## Li₂PdBr₆ in P3̄1m, two-dimensional (2D) nanosheet, 2-layer
r2SCAN results
ionisation energy: 7.41 eV

## Ca8Rh in Fm-3m, (111) surface, 12.7 Å film
HSE06 results
calculated band gap: 0.00 eV

## Fe₃Sn in P6₃/mmc, cobalt replacing iron (Co(Fe)), 1 out of 18
PBEsol results
near-Fermi-level density of states (DOS, window half-width ≈ 0.4 eV): 0.829 states/eV per atom
spin polarization P close to the Fermi level: -32.26 %
total spin moment per cell: 38.59 μB
maximum atom-resolved spin moment: 2.257 μB

## MoPt₅Cu₄ in P4/mmm
vdW-DF-cx results
remark: doubtful: it includes the strain energy of another functional's geometry
ΔH_f: -0.17 eV per atom

## TiMn₂Pt in P4/mmm, zirconium replacing titanium (Zr(Ti)), 1 out of 8
PBEsol results
substitutional energy: 0.25 eV

## ordered Mg₀.₈₇₅Zn₀.₁₂₅O in Cm, fluorine replacing oxygen (F(O)) (site 3 of 8), 1 out of 32
r2SCAN results
substitutional energy: 1.09 eV

## Pd₆Au₅In in Immm
PBEsol results
Debye temperature derived from elastic moduli: 225.8 K

## ordered In₀.₁₂₅Ga₀.₃₇₅Al₀.₅As in Pm, neutral indium-site vacancy (V(In)), supercell size: 64 atoms, reference: pure elements
r2SCAN results
remark: doubtful
E_form: 3.49 eV